Computed values

At the PBEsol ΔSCF on r²SCAN+rVV10 geometries level, a surface Zn atom (bonded to 3 O, and to N of the adsorbate; 1.2 Å below the adsorbate-free surface's top heavy atom; one of 2 alike) beside the adsorbed product of the step O-H* + Sn(tBu)(NMe2)3 → O-Sn(tBu)(NMe2)2* + HNMe2 on hydroxylated wurtzite ZnO(0001), with 5.6 bridging OH per nm² (coverage 0.92 per nm²) (remark: its lab check passed, but had no case like this; the slab has an unscreened polarization field; the slab's own field lowers the top's lines by roughly 0.2 eV against the substrate's; its calibration, in a metal, may not carry over; the product may have lower forms) shows a binding energy E$_{b}$ of the zinc 2p3/2 level with respect to the vacuum level of the surface without adsorbates (calibrated to one measured line) of 1024.13 eV.
At the optB88-vdW on rev-vdW-DF2 geometries level, an ordered monolayer of the thiol C11H24S (R-SH → RS* + ½ H2, R = undecyl) on bare Ir(111) substrate (5.24 molecules per square nanometre, with 1 in the computational cell) (remark: not checked against measurements; a thicker slab probably binds a little more strongly) shows an energy change per molecule on reaction of the gas with the uncoated surface (negative if energy is released) of -2.70 eV.